We ran MACE-MPA-0 (machine-learned potential) on RbVCl$_6$ [F$\bar{4}$3m] and found that its longitudinal speed of sound in a polycrystal is 1.899 km/s, its transverse speed of sound in a polycrystal is 0.972 km/s and its elastic Debye temperature is 101.8 K.

When Co$_2$MnIn [Fm$\bar{3}$m] is calculated with DFT-HSE06 (remark: doubtful), the longitudinal speed of sound in a polycrystal is 4.634 km/s, the transverse speed of sound in a polycrystal is 2.751 km/s and the elastic Debye temperature is 364.1 K.

We ran DFT-PBEsol on Co3Al2Ga [P-3m1] and found that its longitudinal speed of sound in a polycrystal is 6.802 km/s, its transverse speed of sound in a polycrystal is 3.817 km/s and its elastic Debye temperature is 563.5 K.

When YScPtPd [F-43m] is calculated with MACE-MPA-0 (machine-learned potential), the longitudinal speed of sound in a polycrystal is 3.825 km/s, the transverse speed of sound in a polycrystal is 1.549 km/s and the elastic Debye temperature is 192.9 K.

When BeZnTeSe [Cc] is calculated with DFT-PBEsol, the longitudinal speed of sound in a polycrystal is 4.538 km/s, the transverse speed of sound in a polycrystal is 2.568 km/s and the elastic Debye temperature is 303.6 K.

We ran DFT-HSE06 on MgRuAl [Pmmm] and found that its longitudinal speed of sound in a polycrystal is 6.228 km/s, its transverse speed of sound in a polycrystal is 3.493 km/s and its elastic Debye temperature is 440.2 K.

We ran DFT-PBEsol on Ti3MoIr2 [Cmmm] and found that its longitudinal speed of sound in a polycrystal is 5.595 km/s, its transverse speed of sound in a polycrystal is 2.950 km/s and its elastic Debye temperature is 401.1 K.

When Ti$_2$MoPd [Fm$\bar{3}$m] is calculated with PET-OMAD-S (machine-learned potential), the longitudinal speed of sound in a polycrystal is 5.709 km/s, the transverse speed of sound in a polycrystal is 2.944 km/s and the elastic Debye temperature is 397.6 K.

We ran DFT-PBEsol on Au$_3$NbSe$_2$STe [Cm] and found that its longitudinal speed of sound in a polycrystal is 2.859 km/s, its transverse speed of sound in a polycrystal is 1.595 km/s and its elastic Debye temperature is 176.5 K.

When LaSi4Ge [Cm] is calculated with DFT-PBEsol, the longitudinal speed of sound in a polycrystal is 5.540 km/s, the transverse speed of sound in a polycrystal is 3.093 km/s and the elastic Debye temperature is 387.6 K.

We ran PET-OMAD-S (machine-learned potential) on IrAsTe [P213] and found that its longitudinal speed of sound in a polycrystal is 4.766 km/s, its transverse speed of sound in a polycrystal is 2.722 km/s and its elastic Debye temperature is 333.5 K.

We ran DFT-PBEsol on Fe$_3$PtNi$_2$ [Cmmm] and found that its longitudinal speed of sound in a polycrystal is 5.643 km/s, its transverse speed of sound in a polycrystal is 3.041 km/s and its elastic Debye temperature is 445.3 K.

We ran DFT-r2SCAN on TiGa3N4 [Pm-3m] and found that its longitudinal speed of sound in a polycrystal is 7.617 km/s, its transverse speed of sound in a polycrystal is 4.216 km/s and its elastic Debye temperature is 656.1 K.

We ran MACE-MPA-0 (machine-learned potential) on In4AsPSb2 [I-4] and found that its longitudinal speed of sound in a polycrystal is 3.651 km/s, its transverse speed of sound in a polycrystal is 1.867 km/s and its elastic Debye temperature is 196.7 K.

When Ca$_2$FeCo$_3$Si$_4$ [C222] is calculated with DFT-PBEsol, the longitudinal speed of sound in a polycrystal is 6.946 km/s, the transverse speed of sound in a polycrystal is 4.147 km/s and the elastic Debye temperature is 559.1 K.

When Mo$_3$In [Pm$\bar{3}$n] is calculated with PET-OMAD-S (machine-learned potential), the longitudinal speed of sound in a polycrystal is 5.915 km/s, the transverse speed of sound in a polycrystal is 3.158 km/s and the elastic Debye temperature is 415.6 K.